Simulation summary

AlPSiS [P3m1] / r2SCAN+D3(BJ) / lattice parameter a 3.544 Å / cell length c 7.765 Å / density ρ 2.322 g/cm³ / nearest-neighbor distance averaged over all atoms 2.280 Å